At the r²SCAN+rVV10 level, Ba4Sb2O (001) on ZnO (10-10) shows an interface separation energy of 1.54 J/m², a minimum distance across the interface d_min of 2.44 Å and a dipole-induced potential shift at the interface of -1.31 eV.

According to r²SCAN+rVV10, GeS (100) on ZrS2 (0001) has an interface separation energy of 0.333 J/m², a minimum distance across the interface d_min of 3.13 Å and a dipole-induced potential shift at the interface of -0.416 eV.

According to r²SCAN+rVV10, SnO2 (100) on PtO2 (110) has an interface separation energy of 0.942 J/m², a minimum distance across the interface d_min of 2.04 Å and a dipole-induced potential shift at the interface of 0.0533 eV.

According to r²SCAN+rVV10, CaF2 (111) on Mg2Si (111) has an interface separation energy of 0.498 J/m², a minimum distance across the interface d_min of 2.04 Å and a dipole-induced potential shift at the interface of -0.883 eV.

At the r²SCAN+rVV10 level, TiN (100) on GaGeTe (0001) (remark: this method failed a lab check: work of separation) shows an interface separation energy of 0.478 J/m².

At the r²SCAN+rVV10 level, Immm LiC(011) on I4/mcm Ba3SiO5(001) shows an interface separation energy of 0.531 J/m², a minimum distance across the interface d_min of 1.81 Å and a dipole-induced potential shift at the interface of 0.845 eV.

According to r²SCAN+rVV10, Ag (111) on SrCaSn (001) (remark: this method failed a lab check: work of separation) has an interface separation energy of 1.38 J/m².

According to r²SCAN+rVV10, NbPd3 (112) on WC (11-20) has an interface separation energy of 4.95 J/m², a minimum distance across the interface d_min of 2.28 Å and a work function difference (NbPd3 minus WC) of 0.0738 eV.

At the r²SCAN+rVV10 level, I41md TaAs(101) on R-3m CsICl2(11-20) (remark: this method failed a lab check: work of separation) shows an interface separation energy of 1.35 J/m².

At the r²SCAN+rVV10 level, V8N (100) on TiAl (110) shows an interface separation energy of 4.26 J/m², a minimum distance across the interface d_min of 2.51 Å and a work function difference (V8N minus TiAl) of 0.766 eV.

According to r²SCAN+rVV10, NaCl (100) on Sb2Se3 (100) has an interface separation energy of 0.202 J/m², a minimum distance across the interface d_min of 2.96 Å and a dipole-induced potential shift at the interface of -0.148 eV.

According to r²SCAN+rVV10, Pm-3m NbO(100) on P63/mmc Ru(10-10), fit 2 has an interface separation energy of 5.16 J/m², a minimum distance across the interface d_min of 2.30 Å and a work function difference (NbO minus Ru) of -1.46 eV.

According to r²SCAN+rVV10, Pnnm CuSe2(101) on P42/mnm GeO2(100) (remark: this method failed a lab check: work of separation) has an interface separation energy of 0.374 J/m².

At the r²SCAN+rVV10 level, Fm-3m ScSe(100) on Fm-3m HoS(100) shows an interface separation energy of 1.44 J/m², a minimum distance across the interface d_min of 2.60 Å and a work function difference (ScSe minus HoS) of 0.569 eV.

At the r²SCAN+rVV10 level, Nb5B6 (010) on AlAs (110) (remark: this method failed a lab check: work of separation) shows an interface separation energy of 2.88 J/m².

According to r²SCAN+rVV10, the Ti-ended Ti3AlC2 (0001) (312 MAX structure)/TiN (001) interface has a work of interfacial separation per unit area of 2.83 J/m², an adhesion energy Wad (capped at twice the metal's surface energy) of 2.83 J/m², a Young contact angle θY of 53.9 deg and an interlayer distance at the interface of 2.15 Å.